First-principles data

sodium gadolinium selenide NaGd₂Se₃ [Immm] by r2SCAN, from the elastic constants => longitudinal sound speed of a polycrystal 4.10 km/s, shear sound speed of a polycrystal 2.40 km/s, Debye temperature from the elastic constants 265 K
lanthanum aluminum oxide La₃AlO₆ [Cmc2₁] by r2SCAN, from the elastic constants => longitudinal sound speed of a polycrystal 5.75 km/s, shear sound speed of a polycrystal 2.92 km/s, Debye temperature from the elastic constants 389 K
double perovskite ScCa₂SbO₆ by r2SCAN, from the elastic constants => longitudinal sound speed of a polycrystal 7.87 km/s, shear sound speed of a polycrystal 4.50 km/s, Debye temperature from the elastic constants 647 K
dithallium tritelluride (Tl₂Te₃) [C2/c] by r2SCAN, from the elastic constants => longitudinal sound speed of a polycrystal 2.10 km/s, shear sound speed of a polycrystal 1.08 km/s, Debye temperature from the elastic constants 110 K
vanadium monoxide (VO) [Pmmn] by r2SCAN+U, from the elastic constants => longitudinal sound speed of a polycrystal 7.59 km/s, shear sound speed of a polycrystal 4.35 km/s, Debye temperature from the elastic constants 648 K; vs lab value: VO (Fm-3m): Debye temperature 614 K
Sr6ScAl(BO3)6 [R-3] by r2SCAN, from the elastic constants => longitudinal sound speed of a polycrystal 6.42 km/s, shear sound speed of a polycrystal 3.62 km/s, Debye temperature from the elastic constants 524 K
MgLiBN₂ [I-4m2] by r2SCAN, from the elastic constants => longitudinal sound speed of a polycrystal 8.16 km/s, shear sound speed of a polycrystal 3.76 km/s, Debye temperature from the elastic constants 521 K
wurtzite magnesium selenide [P6₃mc] by r2SCAN+rVV10, from the elastic constants => longitudinal sound speed of a polycrystal 4.71 km/s, shear sound speed of a polycrystal 2.26 km/s, Debye temperature from the elastic constants 255 K
calcite-type ScBO3 [R-3c] by r2SCAN, from the elastic constants => longitudinal sound speed of a polycrystal 9.20 km/s, shear sound speed of a polycrystal 5.00 km/s, Debye temperature from the elastic constants 760 K
CrScTeO₆ [P321] by r2SCAN, from the elastic constants => longitudinal sound speed of a polycrystal 7.57 km/s, shear sound speed of a polycrystal 4.13 km/s, Debye temperature from the elastic constants 612 K
InV3O9 [C2/c] by r2SCAN+U, from the elastic constants => longitudinal sound speed of a polycrystal 4.40 km/s, shear sound speed of a polycrystal 2.59 km/s, Debye temperature from the elastic constants 330 K
MnLi₂GeO₄ [Pmn2₁] by r2SCAN+U, from the elastic constants => longitudinal sound speed of a polycrystal 6.10 km/s, shear sound speed of a polycrystal 3.27 km/s, Debye temperature from the elastic constants 485 K